Al3Zr (space group I4/mmm), randomly placed Al vacancies, D023 structure, 2.9 per 100 lattice sites, or 4% of the Al sites by DFT (PBEsol) -> root-mean-square displacement of atoms from their ideal lattice positions 0.04 Å, largest principal strain against the perfect crystal at equal volume (in any cell, uncertain by up to 2 points) 0.4 %
titanium disilicide (space group Cmcm, No. 63), vacancies created by randomly removing Si atoms, 12.1 defects per 100 lattice sites, i.e. 18% of the Si sublattice by DFT (PBEsol) -> root-mean-square displacement of atoms from their ideal lattice positions 0.19 Å, largest principal strain against the perfect crystal at equal volume (in any cell, uncertain by up to 2 points) 1.4 %